We ran TASK on a (110) film of InGaBi2 (about 13 Å thick (on the ordered crystal's own axes)) and found that its calculated band gap is 0.00 eV.
We ran DFT (PBEsol) on LaYSc2Cu4O8 [C2/m] (remark: doubtful: it relaxed to a cell whose proportions differ from the given one's by over 8%) and found that its calculated band gap is 2.31 eV.